Calculated properties

Si, nearest-neighbor O<sub>i</sub>–Pt<sub>Si</sub> pair, charge +1, spin 1/2, about Cs symmetry, nucleus: Si with 4 Si at 2.35 to 2.37 Å, 4.01 Å from the atom with the most spin, mean of 2 alike by HSE06 (remark: probably depends on the cell's size; the isotropic part lacks core polarization) → eigenvalue of A(²⁹Si) closest to zero -7.72 MHz, ²⁹Si A-tensor principal component of second-largest magnitude -8.64 MHz, ²⁹Si principal hyperfine coupling constant of largest magnitude -20.8 MHz